Calculated properties

Crystal & Space group & Case & Theory & Remark & Result \\
\hline
Na4Y2ScInS8 & C2/m & +3% biaxial strain in the (100) plane, other dimensions held & r²SCAN & - & median of the optical transition energies 6.042 eV; E_strained − E_unstrained 13.64 meV per atom; mean in-plane stress σ_∥ (positive = tensile) 3.200 GPa \\
MoInO4 & #65 & - & r²SCAN & - & B_0 207 GPa \\
MgNb3Ir2NiIn2 & #38 & - & GGA-PBEsol & - & θ_D from the mean sound velocity 347.5 K \\
Cs2HgSe2 & #12 & +2.4% biaxial strain in (001), no Poisson relaxation & GGA-PBEsol & - & average electron effective mass 0.37 m_e \\
ZrIr2Si2 & #139 & - & GGA-PBEsol & - & elastic modulus C33 408.4 GPa; elastic modulus C44 85.43 GPa; ν_H 0.291; longitudinal wave velocity of the polycrystalline aggregate 5.723 km/s; speed of sound (shear waves, polycrystal) 3.109 km/s; θ_D from the mean sound velocity 415.6 K \\
Sc6AsN5 & P31m & - & PBEsol0 & - & calculated direct band gap 3.422 eV \\
Ti9Hg3CN2 & #164 & - & GGA-PBEsol & - & N(E) within ~0.4 eV of E_F 0.816 states/eV per atom \\
BS & #42 & at the lattice parameters of BSe & HSEsol & - & calculated direct band gap 3.607 eV; median of the optical transition energies 7.686 eV \\
B19 VPt & - & - & WC & doubtful: it includes the strain energy of another functional's geometry & formation energy per atom -0.56 eV per atom \\
MgLaNi2Sb2 & P-3m1 & - & GGA-PBEsol & - & length of lattice vector a 4.349 angstrom; c lattice constant 7.207 angstrom; ρ 7.374 g/cc; mean nearest-neighbour distance 2.697 angstrom \\
Mo2CrRhN & #123 & - & GGA-PBEsol & - & N(E) within ~0.2 eV of E_F 0.984 states/eV per atom; spin polarization near E_F -3.62 %; largest on-site spin moment 0.845 μ_B; magnetocrystalline anisotropy energy (MAE, easy axis positive) -0.026 meV per atom; K_u -0.341 MJ/m³; orbital moment m_orb of the most strongly magnetic element 0.005 μ_B \\
HfTiZr2O2 & #1 & under 6 GPa & r²SCAN+SOC & - & N(E) within ~0.4 eV of E_F 0.315 states/eV per atom \\